With hybrid DFT (HSE06), we obtain for Li2RbSb (space group Fm-3m, cubic) a mean electron effective mass of 0.41 m_e. Calculations on SnTa (space group P2_13, cubic) with DFT (r2SCAN) yield a volume of 19.9 Å³/atom. Calculations on BaAsF (space group Cmcm, orthorhombic) (ε_biax = +1% in the (001) plane) with PET-MAD-S 1.6 (machine-learned potential) (remark: without LO-TO splitting) yield a highest zone-center phonon frequency of 237 cm-1. Calculations on SbSe2 (space group C2/m, monoclinic) with HSE06+D3(BJ) yield a volume of 26.2 Å³/atom. Calculations on Co3IrNb2 (space group R-3m, rhombohedral) (lattice parameters set to Zr2IrCo3 values) with HISS yield a net magnetic moment of 1.04 μB/atom. Calculations on RhY2Si (space group Amm2, orthorhombic) with DFT (LDA) yield a density of states within about 0.2 eV of the Fermi level of 0.690 states/eV per atom and a mean Fermi velocity of 2.998 10⁵ m/s. Calculations on Cs6H4IBr (space group C2/m, monoclinic) with hybrid DFT (HSE06) yield a volume of 40.0 Å³/atom. Calculations on Ga2ZnAuBa (space group I-4m2, tetragonal) with r2SCAN+SOC yield a formation energy of -0.49 eV/atom.